PF(ads) → F(ads) + P(ads) on RuSi(110) (CsCl type, Ru/Si termination); rev-vdW-DF2; breaking F-P bond distance at the TS 1.86 angstrom; magnitude of the imaginary vibrational wavenumber at the saddle point, slab kept rigid 110 cm^-1; net atomic Bader charges summed over the adsorbate in the transition state -0.42 e; change in forward activation energy on including zero-point energy -0.04 eV
the reaction PF* → F* + P* on Ru(0001); rev-vdW-DF2; breaking F-P bond distance at the TS 2.16 angstrom; magnitude of the imaginary vibrational wavenumber at the saddle point, slab kept rigid 139 cm^-1; net atomic Bader charges summed over the adsorbate in the transition state -0.47 e; change in forward activation energy on including zero-point energy -0.04 eV
PF3* ⟶ PF2* + F* at the Ni-terminated (100) facet of δ-phase Ni2Si (lattice constants b < a < c); rev-vdW-DF2; breaking F-P bond distance at the TS 2.13 angstrom; magnitude of the imaginary vibrational wavenumber at the saddle point, slab kept rigid 219 cm^-1; net atomic Bader charges summed over the adsorbate in the transition state -0.50 e; change in forward activation energy on including zero-point energy -0.05 eV
decomposition of chemisorbed or physisorbed PF2 to surface-bound PF and F on Ni/Si-terminated NiSi(111); rev-vdW-DF2 (remark: the surface itself rearranges); breaking F-P bond distance at the TS 1.84 angstrom; magnitude of the imaginary vibrational wavenumber at the saddle point, slab kept rigid 206 cm^-1; net atomic Bader charges summed over the adsorbate in the transition state -0.78 e; change in forward activation energy on including zero-point energy -0.03 eV